At the rVV10 level, Ta2MoS5Se (space group Cm) (+3% shear deformation between [100] and [010]) shows a DOS within ~0.2 eV of EF of 0.656 states/eV per atom, a strain energy of 3.530 meV atom⁻¹ and a shear stress component of 1.900 GPa.
According to DFT-r2SCAN, Ta4ZnGaC2 (space group P-6m2) has a DOS within ~0.2 eV of EF of 0.339 states/eV per atom.
According to SOGGA, RuMo4Ni (space group P3m1) (at 7.5 GPa) has a DOS within ~0.2 eV of EF of 0.924 states/eV per atom.
According to DFT-HSE06, RbHg4Bi3 (space group P4/mmm) (remark: doubtful) has a DOS within ~0.2 eV of EF of 0.305 states/eV per atom.
At the DFT-PBEsol level, NbTi2O6 (space group P312) shows a DOS within ~0.2 eV of EF of 0.633 states/eV per atom.
At the DFT-PBEsol level, CeNi2In (space group Fm-3m) (remark: doubtful) shows a DOS within ~0.2 eV of EF of 1.338 states/eV per atom.
According to revTPSS, Nb5Mn4Ru (space group P4/mmm) has a DOS within ~0.2 eV of EF of 0.469 states/eV per atom.
According to DFT-PBEsol, Mo3Pt3Co2 (space group Pmm2) has a DOS within ~0.2 eV of EF of 0.986 states/eV per atom, a spin polarisation near the Fermi level of -20.19 % and a largest local spin magnetic moment μ_spin of 1.399 μ_B.
At the DFT-HSE06 level, Sc3Ag2In (space group P4/mmm) (at the lattice parameters of Sc3Zn2In) shows a DOS within ~0.2 eV of EF of 0.464 states/eV per atom.
At the v2-sregTM level, Lu3Pb7 (space group Cmmm) (remark: doubtful) shows a DOS within ~0.2 eV of EF of 0.471 states/eV per atom.
At the DFT-PBEsol level, MnCoZn2 (space group I4/mmm) (at 6 GPa) shows a DOS within ~0.2 eV of EF of 0.564 states/eV per atom, a ⟨vF⟩ of 4.235 10⁵ m/s, a spin polarisation near the Fermi level of -37.31 %, a largest local spin magnetic moment μ_spin of 3.120 μ_B and an atomic orbital magnetic moment (most magnetic element) of 0.015 μ_B.
According to optB88-vdW, Ti5Mg2 (space group C2/m) has a DOS within ~0.2 eV of EF of 1.368 states/eV per atom.
According to OFR2, ZrRhPdAg (space group Pmmm) has a DOS within ~0.2 eV of EF of 0.209 states/eV per atom and a ⟨vF⟩ of 3.951 10⁵ m/s.
At the DFT-PBEsol level, Co2Al3 (space group I4/mmm) (external pressure of 1.5 GPa) shows a DOS within ~0.2 eV of EF of 0.461 states/eV per atom, a spin polarisation near the Fermi level of -1.00 %, a largest local spin magnetic moment μ_spin of 0.534 μ_B, a magnetocrystalline anisotropy energy (positive for an easy axis) of 0.009 meV atom⁻¹, a magnetocrystalline anisotropy energy per unit volume (positive values favor an easy axis) of 0.124 MJ/m³ and an atomic orbital magnetic moment (most magnetic element) of 0.024 μ_B.
According to DFT-r2SCAN, IrRhGe4 (space group P4/mmm) has a DOS within ~0.2 eV of EF of 0.382 states/eV per atom.
At the SCAN level, HfNiGa (space group P-62m) (uniaxial strain ε = +2% along [0001]) shows a DOS within ~0.2 eV of EF of 0.352 states/eV per atom.